Computed values

crystal & symmetry & functional & remark & top zone-centre optical mode [cm^-1] \\
\hline
Y$_{3}$CdN & Pmmm, no. 47 & PBEsol & without LO-TO splitting & 420 \\
GaInSb$_{2}$ & Pmm2, no. 25 & HSE06 & without LO-TO splitting & 153 \\